{"compound": "zinc tin selenide ZnSnSe", "space_group": "P3m1", "method": "r²SCAN", "volume [Å³ per atom]": 22}
{"compound": "Na3BiSe4", "space_group": "I-42m", "method": "GGA-PBEsol", "electron effective mass [electron masses]": 0.37}